{"formula": "Au₂BaO₄", "sg": "I4₁/a", "case": "+2.4% uniaxial deformation along [001], cell otherwise fixed", "xc": "r²SCAN+D3(BJ)-ATM", "static dielectric constant": 10.5}
{"formula": "NbHf₃CN₃", "sg": "P4/mmm", "xc": "PBEsol", "formation energy from the elements [eV per atom]": -1.56}
{"formula": "Sc₃Sb₂S", "sg": "P3̄m1", "xc": "MACE-MPA-0 (machine-learned potential)", "K_0 [GPa]": 67}
{"formula": "InCuY", "sg": "P6̄2m", "xc": "HSE06", "formation energy from the elements [eV per atom]": -0.52}
{"formula": "TaTiMg", "sg": "P4/nmm", "xc": "r2SCAN", "c-axis resistivity scaling figure of merit (ρ_0λ) [10⁻¹⁶ Ω m²]": 23.57}
{"formula": "SnPbSeTe", "sg": "R3̄m", "xc": "HSE06", "calculated E_g [eV]": 0.32}
{"formula": "Ag₃Ga", "sg": "P6̄m2", "xc": "PET-OMat-S (machine-learned potential)", "volume per atom [A^3/atom]": 17.7}
{"formula": "Ge₆S₅Se", "sg": "C2/m", "xc": "PBEsol", "Hill shear modulus [GPa]": 50.75, "Hill-averaged Young's modulus [GPa]": 122.9, "Poisson's ratio from the Hill-averaged bulk and shear moduli": 0.211, "speed of sound (longitudinal, polycrystalline) [km s⁻¹]": 5.366, "transverse acoustic velocity v_T in polycrystalline form [km s⁻¹]": 3.248, "Debye temperature Θ_D from the average sound velocity [K]": 397.7}
{"formula": "Co₃Fe₂Ge", "sg": "P3̄m1", "case": "-3% uniaxial deformation along [0001], cell otherwise fixed", "xc": "r2SCAN", "net magnetization [μ_B/atom]": 1.81}
{"formula": "SnGeO₄", "sg": "I4̄m2", "xc": "HSE06", "calculated E_g^dir [eV]": 3.827}
{"formula": "GaPtZr", "sg": "P6₃/mmc", "case": "uniaxially strained by +0.75% along [112̄0]", "xc": "PBEsol", "D(E) averaged from about 0.2 eV below to about 0.2 eV above E_F [states/eV per atom]": 0.530, "ΔE vs. the undeformed cell [meV/atom]": 0.774, "uniaxial stress (+ tensile, − compressive) [GPa]": 1.617}
{"formula": "Ru₂SrGeAs", "sg": "I4mm", "case": "+3% (001) biaxial strain", "xc": "r2SCAN", "volume per atom [A^3/atom]": 19.9}